First-principles data

According to PBEsol, a Se substitutional on O (SeO) (site 1 of 9) in CaSiO3-walstromite (1 of 36 replaced) has a substitution energy of 4.9 eV.
At the PET-OMat-S (machine-learned potential) level, a Rh substitutional on Pt (RhPt) in PtSSe in R-3m (1 of 8 replaced) (remark: doubtful: it includes the strain energy of another functional's geometry) shows a substitution energy of 0.0 eV.
According to PBEsol, Mn substituting for Sb in LaYSbTe in R3m (1 in 7) has a substitution energy of 4.2 eV.
According to r2SCAN, a Te substitutional on Cl (TeCl) (site 3 of 4) in SrCl4 in P-1 (1 of 24 replaced) has a substitution energy of 0.5 eV.
According to PBEsol, a vanadium substitutional on Cr in Cr4NbHf in F-43m (1 of 16 replaced) has a substitution energy of -0.2 eV.
At the r2SCAN+SOC level, a Ga substitutional on Ge (GaGe) in Rh3Y2Ge in R-3m (1 of 4 replaced) (remark: doubtful: it includes the strain energy of another functional's geometry) shows a substitution energy of 0.1 eV.
At the HSE06 level, a Br substitutional on Se (BrSe) in ordered Cd0.25Hg0.75Se0.25Te0.75 in R3m (1 of 4 replaced) (remark: doubtful: it includes the strain energy of another functional's geometry) shows a substitution energy of -0.3 eV.
At the BEEF-vdW level, a Fe substitutional on In (FeIn) (next to 2 N) in In5NAs4 in Imm2 (1 of 15 replaced) (remark: doubtful: it includes the strain energy of another functional's geometry) shows a substitution energy of 1.5 eV.